antifluorite dirubidium selenide by DFT (PBEsol) → length of lattice vector a 7.956 Å, density ρ 3.297 g/cm3, mean nearest-neighbor separation 3.445 Å, mean interatomic distance between selenium and its 8 nearest neighbouring atoms 3.445 Å; vs experimental value: a = 8.01 Å (cubic), density 3.22 g/cm³ (cubic, 298 K)
Al2CuNi (P4/mmm, #123) by PET-OMat-S (machine-learned potential) → cell volume per atom 12.6 Å3/atom
CN2Nb2V (P-6m2, #187) by DFT (r2SCAN) → cell volume per atom 10.3 Å3/atom
HfLiPd2 (Fm-3m, #225) by DFT (LDA) → electronic DOS in a window of about ±0.2 eV centered on the Fermi energy 0.590 states/eV per atom, average Fermi velocity 6.005 10⁵ m/s